First-principles data

H2CdO2, P substituting for O in a sheet, 7.14% P; RPBE; total spin magnetic moment of the cell 1 Bohr magnetons; highest spin magnetic moment among all atomic sites 0.252 Bohr magnetons